Calculated properties

With HSE06+D3, we obtain for Bi3TeBr7 in R3m a ΔHf of -0.67 eV atom⁻¹.

With r²SCAN, we obtain for scandium iridium phosphide (Sc2Ir5P2) in P4/mmm a ΔHf of -0.97 eV atom⁻¹.

Calculations on cubic dimagnesium germanide with HSE yield a ΔHf of -0.32 eV atom⁻¹. As measured, Mg2Ge (Fm-3m) has a formation enthalpy of -115 kJ/mol (CaF2 type (C1), 298 K).

With r²SCAN, we obtain for 2H-CdI2 in P-3m1 a ΔHf of -0.73 eV atom⁻¹. When it is measured, the formation enthalpy is -203 kJ/mol (CdI2 type).

With r²SCAN+rVV10, we obtain for KSbP2Se6 in P2_1 a ΔHf of -0.44 eV atom⁻¹.

Calculations on GaSnO(BO3) in Pnma with r²SCAN yield a ΔHf of -2.09 eV atom⁻¹.

Calculations on cesium rubidium copper phosphide (Cs2RbCu3P2) in R-3m with r²SCAN yield a ΔHf of -0.36 eV atom⁻¹.

Calculations on LaMo2B6 in Immm with r²SCAN yield a ΔHf of -0.51 eV atom⁻¹.

Calculations on sodium beryllium silicide (NaBeSi) in P4/nmm with r²SCAN yield a ΔHf of 0.13 eV atom⁻¹.

With r²SCAN, we obtain for CaHfRu6B4 in Pmmm a ΔHf of -0.41 eV atom⁻¹.

With r²SCAN, we obtain for manganese platinum arsenide (MnPtAs4) in P2/m a ΔHf of -0.39 eV atom⁻¹.

With r²SCAN+rVV10, we obtain for CrP2H in R-3m a ΔHf of -0.19 eV atom⁻¹.

Calculations on ordered Zr0.5Ti0.5Tc in Fm-3m with r²SCAN yield a ΔHf of -0.43 eV atom⁻¹.

With r²SCAN, we obtain for NaPo6Te2 in R-3 a ΔHf of -0.11 eV atom⁻¹.

With r²SCANh, we obtain for Rb2UTiO6 in R3m a ΔHf of -2.95 eV atom⁻¹.

With GGA-PBEsol, we obtain for NaY(CN2)2 in R-3m a ΔHf of -0.69 eV atom⁻¹.